* SnInRh in I4/mmm, tetragonal: r²SCAN zz component of the Rh electric-field-gradient tensor in its principal axis system -2.35 ×10²¹ V/m², asymmetry parameter of the electric field gradient at Rh 0.00, zz component of the In electric-field-gradient tensor in its principal axis system 22.8 ×10²¹ V/m², asymmetry parameter of the electric field gradient at In 0.83, abs(CQ) for In 425 MHz, highest In NQR frequency 66.7 MHz
* Y2InSe in Cmcm: r2SCAN+rVV10 Y 4d orbital occupancy per atom 2.1, occupied Y 4d band center relative to the Fermi level -2.50 eV, In 5s orbital occupancy per atom 1.1, occupied In 5s band center relative to the Fermi level -5.78 eV, In 5p orbital occupancy per atom 2.4, occupied In 5p band center relative to the Fermi level -1.96 eV
* Er3NiGaS7 in P63: r²SCAN abs(CQ) for Ga 1.59 MHz, highest Ga NQR frequency 0.795 MHz
* Cr8N in P42/mnm, tetragonal: r²SCAN mean Bader effective charge QB of Cr 0.20 e, mean Bader effective charge QB of N -1.64 e
* Sc3PdAg3O8 in C2/m, monoclinic: r²SCAN modulus of rigidity 30.4 GPa, modulus of elasticity in tension 83.2 GPa, Poisson coefficient 0.37, calculated density 5.40 g/cm3, modulus of hydrostatic compression 91.7 GPa, universal anisotropy 13
* AgRh3Y4 in P4/mmm, tetragonal: r²SCAN L* value 73, a* 8, CIELAB b* 13, chroma C* 15
* UBi3Tl3S8 in R-3m, rhombohedral: r2SCAN+rVV10 mean Bader effective charge QB of Tl 0.63 e, mean Bader effective charge QB of Bi 1.36 e, mean Bader effective charge QB of U 2.10 e, mean Bader effective charge QB of S -1.01 e
* VCaKCl6 in P-31c, trigonal: r2SCAN+U+rVV10 net spin moment 0.22 μ_B/atom